Simulation summary

When HfNb5N6 (No. 12) (-3.6% uniaxial strain along [100]) is calculated with r2SCAN, the density of states within about 0.4 eV of the Fermi energy is 0.321 states/eV per atom.
When VWS4 (No. 164) is calculated with r2SCAN, the density of states within about 0.4 eV of the Fermi energy is 0.116 states/eV per atom, the spin polarization ratio near the Fermi energy is -30.82 % and the maximum atom-resolved spin moment is 0.963 μ_B.
We ran PBE on ordered In0.5Al0.5MnSn (No. 99) (spins alternating (001) planes) and found that its density of states within about 0.4 eV of the Fermi energy is 0.595 states/eV per atom, its maximum atom-resolved spin moment is 2.960 μ_B and its energy referenced to the solution from a ferromagnetic initial guess is -10.29 meV per Mn atom.
When Zr2WTiO8 (No. 6) is calculated with r2SCAN+rVV10 (remark: doubtful), the density of states within about 0.4 eV of the Fermi energy is 0.238 states/eV per atom and the spin polarization ratio near the Fermi energy is 89.67 %.
We ran BLYP on Pb3HfNb2O9 (No. 65) and found that its density of states within about 0.4 eV of the Fermi energy is 0.332 states/eV per atom.
When ordered AgIn0.5Ga0.5Te2 (No. 39) is calculated with LDA, the density of states within about 0.4 eV of the Fermi energy is 0.097 states/eV per atom and the configurational energy (I-4 ordering taken as zero) is 31.75 meV atom⁻¹.
When ordered Hg2SnS2.5Te0.5 (No. 156) is calculated with r2SCAN, the density of states within about 0.4 eV of the Fermi energy is 0.235 states/eV per atom.
When Hf3Ti2Te10 (P-3m1) is calculated with PBE, the density of states within about 0.4 eV of the Fermi energy is 0.356 states/eV per atom.
We ran PBEsol on Ti2WAl9 (P4/mmm) and found that its density of states within about 0.4 eV of the Fermi energy is 0.604 states/eV per atom.
When Sr3HfNb2O9 (No. 65) (at 2 GPa) is calculated with LDA, the density of states within about 0.4 eV of the Fermi energy is 0.177 states/eV per atom.
We ran LDA on ordered Hf1.5Zr0.5NbN3 (No. 156) (-3% biaxial strain in the (0001) plane) and found that its density of states within about 0.4 eV of the Fermi energy is 0.324 states/eV per atom.
We ran PBE on barium chromate(V) (Ba3Cr2O8) (No. 166) (remark: doubtful) and found that its density of states within about 0.4 eV of the Fermi energy is 0.402 states/eV per atom and its spin polarization ratio near the Fermi energy is 99.49 %.